Simulation summary

r²SCAN, against HSE06's band edges run on trigonal Bi2Mg4O9 (P-3c1), F in an interstitial position finished: donor energy level below the bottom of the conduction band = 0.83 eV, defect acceptor level above the valence band edge = 2.02 eV, depth ΔE of the deepest defect level from the closer of E_c and E_v = 1.29 eV
r²SCAN, against HSE06's band edges run on orthorhombic zinc orthotitanate (Imma), Ag in an interstitial position finished: donor energy level below the bottom of the conduction band = 0.35 eV, depth ΔE of the deepest defect level from the closer of E_c and E_v = 0.75 eV
r²SCAN, against HSE06's band edges run on brownmillerite-type Sr2In2O5, Ni substituting for In finished: donor energy level below the bottom of the conduction band = 1.79 eV, defect acceptor level above the valence band edge = 1.49 eV, depth ΔE of the deepest defect level from the closer of E_c and E_v = 0.81 eV, defect-related photoluminescence (PL) peak energy = 0.80 eV, defect capture barrier E_b (classical) = 0.23 eV
r²SCAN, against HSE06's band edges run on triclinic Hf7TiO16 (P-1), Al substituting for Hf finished: donor energy level below the bottom of the conduction band = 3.44 eV, defect acceptor level above the valence band edge = 1.13 eV, depth ΔE of the deepest defect level from the closer of E_c and E_v = 1.13 eV
r²SCAN+rVV10, against HSE06's band edges run on monoclinic MgZn2Te3 (Cc), Au in an interstitial position finished: donor energy level below the bottom of the conduction band = 0.97 eV, defect acceptor level above the valence band edge = 1.66 eV, depth ΔE of the deepest defect level from the closer of E_c and E_v = 0.97 eV
a hydrogen-like model (on r²SCAN+rVV10's band mass) run on 1T-titanium disulfide (P-3m1), Cu in an interstitial position (remark: a hydrogen-like estimate) finished: donor energy level below the bottom of the conduction band = 0.00 eV, depth ΔE of the deepest defect level from the closer of E_c and E_v = 0.00 eV
r²SCAN, against HSE06's band edges run on rhombohedral SrCaU2O8 (R-3m), Rh substituting for Sr finished: donor energy level below the bottom of the conduction band = 1.23 eV, defect acceptor level above the valence band edge = 2.70 eV, depth ΔE of the deepest defect level from the closer of E_c and E_v = 1.23 eV
r²SCAN, against HSE06's band edges run on tetragonal Hf3TiO8 (I-42m), In substituting for Hf finished: donor energy level below the bottom of the conduction band = 4.15 eV, defect acceptor level above the valence band edge = 1.01 eV, depth ΔE of the deepest defect level from the closer of E_c and E_v = 1.01 eV, defect-related photoluminescence (PL) peak energy = 2.66 eV, defect capture barrier E_b (classical) = 1.04 eV
r²SCAN, against HSE06's band edges run on m-zirconia, Ca substituting for Zr finished: donor energy level below the bottom of the conduction band = 4.58 eV, defect acceptor level above the valence band edge = 1.17 eV, depth ΔE of the deepest defect level from the closer of E_c and E_v = 1.17 eV
r²SCAN, against HSE06's band edges run on triclinic K2SrTh2Mo6O24 (P-1), Ag substituting for Sr finished: donor energy level below the bottom of the conduction band = 2.64 eV, defect acceptor level above the valence band edge = 1.64 eV, depth ΔE of the deepest defect level from the closer of E_c and E_v = 1.64 eV
a hydrogen-like model (on r²SCAN+rVV10's band mass) run on trigonal Bi4As2S3 (P-3m1), Cl in an interstitial position (remark: a hydrogen-like estimate) finished: donor energy level below the bottom of the conduction band = 0.00 eV
a hydrogen-like model (on r²SCAN's band mass) run on orthorhombic Mg2GaSbN4 (Pmn21), Na in an interstitial position (remark: a hydrogen-like estimate) finished: donor energy level below the bottom of the conduction band = 0.03 eV, depth ΔE of the deepest defect level from the closer of E_c and E_v = 0.03 eV
a hydrogen-like model (on r²SCAN+rVV10's band mass) run on tetragonal Ba2ZnN2 (I4/mmm), O substituting for N (remark: a hydrogen-like estimate) finished: donor energy level below the bottom of the conduction band = 0.01 eV, depth ΔE of the deepest defect level from the closer of E_c and E_v = 0.01 eV
r²SCAN, against HSE06's band edges run on tetragonal LaVO4 (I41/amd), Zr on V's site finished: donor energy level below the bottom of the conduction band = 3.36 eV, defect acceptor level above the valence band edge = 1.22 eV, depth ΔE of the deepest defect level from the closer of E_c and E_v = 1.22 eV, defect-related photoluminescence (PL) peak energy = 2.40 eV, defect capture barrier E_b (classical) = 1.45 eV
r²SCAN, against HSE06's band edges run on monoclinic Cu2Al2Se3S (C2), Ni in an interstitial position finished: donor energy level below the bottom of the conduction band = 1.68 eV, depth ΔE of the deepest defect level from the closer of E_c and E_v = 0.78 eV
a hydrogen-like model (on r²SCAN+rVV10's band mass) run on Sb4Se3S3 (Pmc21), interstitial Al (remark: a hydrogen-like estimate) finished: donor energy level below the bottom of the conduction band = 0.00 eV